DFT results

Sc2Ta2GaAs (scandium tantalum gallium arsenide) (space group #22) (-1.6% (010) biaxial strain) was studied in PET-MAD-S 1.6 (machine-learned potential), where its energy relative to the unstrained structure equals 6.494 meV per atom and its half-trace of the in-plane stress tensor (compression negative) equals -3.696 GPa.